Calculated properties

With rev-vdW-DF2, we obtain for a 2D slab of cobalt(II) iodide (bilayer, one layer rotated by 180°, I over deeper-lying I) a vacuum work function of 4.77 eV.
Calculations on hexagonal ordered Mo<sub>0.5</sub>W<sub>0.5</sub>Re<sub>3</sub> in P-6m2 (1/1 superlattice) with LDA (remark: doubtful: it includes the strain energy of another functional's geometry) yield a formation energy per atom of 0.14 eV atom⁻¹.
Calculations on cubic TiNiSi in F-43m with GW (G0W0 from PBE) yield a calculated E<sub>g</sub> of 1.14 eV.
With PBEsol, we obtain for tetragonal CoAgCu<sub>2</sub> in I4/mmm (remark: not the ground state) a net magnetic moment μ of 0.37 μB per atom.
Calculations on a 2D slab of tantalum disulfide (double layer, interlayer rotation 180°, S at the Ta top site) with PBE yield a vacuum work function of 5.93 eV.
With PBE+D3(BJ), we obtain for a sheet of Sb2Te3 (two layers, parallel, Te over Sb) an electron affinity (EA) of 4.17 eV.
Calculations on Ta2SnSiC4 in P3m1 (2 + 2 superlattice) with PBE yield a density of states N(E) averaged over approximately E<sub>F</sub> ± 0.4 eV of 0.319 states/eV per atom.
Calculations on a 2D slab of platinum disulfide (180°-twisted bilayer, S-on-S stacking) with r2SCAN yield an electron affinity (EA) of 4.77 eV.
Calculations on monoclinic Al<sub>3</sub>Ga<sub>3</sub>Sb<sub>2</sub>As<sub>4</sub> in Pm (1/1 superlattice) with PBE yield a formation energy per atom of -0.30 eV atom⁻¹.
With PBE+D3(BJ), we obtain for a 2D slab of BiSbSe<sub>3</sub> (double layer, interlayer rotation 180°, Se at the Bi top site) (remark: doubtful) an IP of 5.45 eV.
With PBE, we obtain for orthorhombic FeSeS in P2<sub>1</sub>2<sub>1</sub>2 (2/2 superlattice) a volume of 15.4 Å3/atom.
With r²SCAN+D3(BJ), we obtain for Cs2AgAuO2 in C2/m (1 + 1 superlattice) a directional harmonic mean hole mass ⟨1/m<sub>h</sub>*⟩⁻¹ of 0.594 m₀.
With PBEsol+D3(BJ), we obtain for rhombohedral Yb<sub>2</sub>RbTlS<sub>2</sub>Se<sub>2</sub> in R3m (1/1 superlattice) (remark: 4f levels left out) a calculated E<sub>g</sub> of 0.00 eV.
With LDA, we obtain for a 2D slab of VAsBr (2L, θ = 180°, As-over-hollow registry) a density of states N(E) averaged over approximately E<sub>F</sub> ± 0.2 eV of 1.003 states/eV per atom, a spin polarisation in the vicinity of the Fermi level of -13.60 % and a largest atomic spin magnetic moment of 0.462 μB.
Calculations on monoclinic ordered Sn<sub>0.5</sub>Ge<sub>0.5</sub>S<sub>0.25</sub>Se<sub>0.5</sub>Te<sub>0.25</sub> in Pm (4/4 superlattice) with rev-vdW-DF2 yield a volume of 26.3 Å3/atom.
Calculations on a sheet of GeC (two layers, turned 180°, C over Ge) with rev-vdW-DF2 yield an electron affinity (EA) of 3.26 eV.